Calculated properties

TaRh4Al5 (P4/mmm) | PET-OMAD-S (machine-learned potential) | bulk modulus B_0: 184 GPa
GaV3Mn2S8 (R-3m) | MACE-MPA-0 (machine-learned potential) (remark: not the ground state) | bulk modulus B_0: 71 GPa
AlNb3N (Cmcm), cell parameters taken from Nb3GaN | PET-MAD-S 1.6 (machine-learned potential) | bulk modulus B_0: 207 GPa
Pt2CoMo (P4/mmm) | EAM (force field) | bulk modulus B_0: 227 GPa
Heusler GaMnCo2 | MACE-MPA-0 (machine-learned potential) | bulk modulus B_0: 171 GPa
AlMnNb6 (Pm-3) | PBEsol | bulk modulus B_0: 191 GPa
Ba4AsTe2I (I4/mmm), on the lattice of Ba4SbTe2I | PBEsol | bulk modulus B_0: 25 GPa
ZnCu2Ca2O2S2 (I4/mmm) | PBEsol | bulk modulus B_0: 97 GPa
GaAu6Pd (I4/mmm) | HSE06 | bulk modulus B_0: 145 GPa
Cu7Rh (Fm-3m) | PBEsol | bulk modulus B_0: 179 GPa
sodium sulfhydrate (P21/m) | HSE06 | bulk modulus B_0: 21 GPa
Y3Li2SrS6 (C2/m) | r²SCAN | bulk modulus B_0: 58 GPa
Ni4PtCo (Pm) | EAM (force field) | bulk modulus B_0: 192 GPa
GaAg3Te4 (I-42m) | r²SCAN | bulk modulus B_0: 47 GPa
LiMgP (P4/nmm) | BEEF-vdW | bulk modulus B_0: 60 GPa
Nb3ScC2P2 (P3m1) | MACE-MPA-0 (machine-learned potential) | bulk modulus B_0: 200 GPa